Q: What does BEEF-vdW, on RPBE's structures give for the (11-20) V2Mn3Ga surface (P-3m1, No. 164) (slab: large)?
A: The adsorption energy ΔE_H calculated with the BEEF-vdW functional is -0.71 eV.

Q: What does r²SCAN give for a neutral Ca vacancy defect (v_Ca) in Ca4Sb2Te (I-42d, No. 122)?
A: The net moment change per monovacancy (ΔM_vac) is 1.04 μB.

Task: estimate the r²SCAN+rVV10 result for Zr2Ag3 (P4/nmm, No. 129).
Answer: volume per atom 19.1 Å³ per atom

Task: estimate the HSE06 result for AgCd2InSe4 (I-42m, No. 121).
Answer: N_v*K* for holes (HSE06) 0.9, HSE06 hole effective mass along the lightest direction 0.56 m_e, HSE06-calculated hole mass m_h along the highest-mass direction 0.82 m_e, minimum vertical separation between the two highest valence bands near the VBM (HSE06) 0.01 eV, assured hole Fermi surface complexity factor (HSE06) 0.9 and assured HSE06 hole DOS effective mass 0.68 m_e

Q: What does RPBE give for the (0 0 1) Sr2ZnAl surface (Amm2, No. 38)?
A: The ΔE_N (RPBE) is -1.07 eV.

Q: What does the study of doping limits (r²SCAN, against HSE06's band edges) give for CdSiN2 (Pna21, No. 33)?
A: The E_CBM − E_pin for n-type doping is -0.07 eV, the p-type doping limit above the VBM is 0.30 eV and the lower of the two doping limits, each measured into the gap from its band edge is -0.07 eV.

Q: What does HSE06, as a correction to r²SCAN+rVV10 give for the (0 0 1) Y6CrGe2S14 surface (P1, No. 1)?
A: The E_vac − E_VBM (HSE06) is 5.27 eV and the electron affinity χ calculated with HSE06 is 3.57 eV.

Q: What does RPBE give for the (1 0 1) GdIrGe surface (Pnma, No. 62)?
A: The ΔE_H (RPBE) is -0.62 eV, the RPBE adsorption energy of CO is -2.005 eV and the energy of adsorption of H minus that of CO using the Hammer–Hansen–Nørskov revised PBE (RPBE) functional is 1.38 eV.

Q: What does r²SCAN give for a neutral O vacancy defect (v_O) in Sr3Ru4O12 (I4/mmm, No. 139) (oxygen-rich environment)?
A: The formation enthalpy is 3.08 eV.

Task: estimate the r²SCAN result for Cd4BeS5 (I-4, No. 82).
Answer: formation energy from the elements -0.87 eV/atom

Task: estimate the r²SCAN result for SrSc2O4 (Pnma).
Answer: volume per atom 12.4 Å³ per atom

Q: What does the study of a defect (r²SCAN+rVV10, against HSE06's band edges) give for a Ni interstitial defect (Ni_i) in In4As3P (P-43m, No. 215)?
A: The mid-gap defect formation energy in the most favourable chemical-potential limit is 1.81 eV and the interstitial formation energy at mid-gap (elemental reference) is 1.30 eV.